DFT (PBEsol) run on Te-I, -0.8% axial strain in the [1-100] direction finished: a = 4.290 Å, c-axis lattice parameter = 5.975 Å, crystallographic density Dx = 6.641 g cm⁻³, mean NN distance = 2.912 Å, minimum first-shell distance around Te = 2.912 Å, longest Te–neighbour distance in the first coordination sphere = 2.914 Å; vs experiment: unstrained Te (hexagonal-rhombohedral, metallic, P3121): density = 6.24 g/cm³; unstrained Te (selenium type, hexagonal, P3121): a = 4.457, c = 5.929 Å
r2SCAN meta-GGA run on monoclinic AsCaO₆V (Cm, No. 8), (001) biaxial strain, ε = +0.5% finished: a = 10.40 Å, lattice constant b = 3.728 Å, c-axis lattice parameter = 6.869 Å, crystallographic density Dx = 3.362 g cm⁻³, mean NN distance = 1.765 Å, minimum first-shell distance around O = 1.624 Å